First-principles data

Compound	Case	Method	Remark	ΔH(298 K) relative to separated reactants [kJ mol⁻¹]
reactant complex of the gas-phase protolysis Rh(EtCp)(cod) + HCOOH → Rh(HCOO)(cod) + EtCpH	singlet; EtCpH: 1-ethylcyclopentadiene, cod: 1,5-cyclooctadiene	PW6B95-D3(BJ)//ωB97X-D3(BJ)	not checked against measurements	-33.9
reactant complex of the gas-phase abstraction Rh(MeCp)(chd) + H → Rh(cyclo[CH2CHCHCHCHCH])(MeCp) + H2	doublet; chd: 1,3-cyclohexadiene	PBE0-D3(BJ)//ωB97X-D3(BJ)	not checked against measurements	-106.6